Computed values

[DFT (PBE)] VSi2O6 (#136): formation energy from the elements = -2.46 eV per atom
[r2SCAN+rVV10] Cr2KP2 (#139): formation energy from the elements = -0.53 eV per atom